Computed values

Q: What does HSE06 give for Mn at the Zn position in wurtzite ZnO (charge 0, spin 5/2, about C3v symmetry, nucleus: Zn with 4 O at 1.97 to 1.98 Å, 3.22 Å from the atom with the most spin, mean of 3 alike) (remark: the isotropic part lacks core polarization)?
A: The isotropic part of the zinc-67 hyperfine coupling is 0.42 MHz and the axial hyperfine parameter b(⁶⁷Zn) (where A∥ = a + 2b) is 0.13 MHz.

Task: estimate the PBEsol on HSE06 geometries result for a vacancy of O in InGaZnO4 (P2/m) (Ga and Zn ordered in rows, charge +1, spin 1/2, on the O site with 3 In and 1 Zn at a mean 2.12 Å, about Cs symmetry, nucleus: Zn with 4 O at 1.92 to 2.15 Å, 3.78 Å from the atom with the most spin) (remark: this charge is never the stable one; the isotropic part lacks core polarization).
Answer: isotropic part of the zinc-67 hyperfine coupling 17.5 MHz and axial hyperfine parameter b(⁶⁷Zn) (where A∥ = a + 2b) 1.81 MHz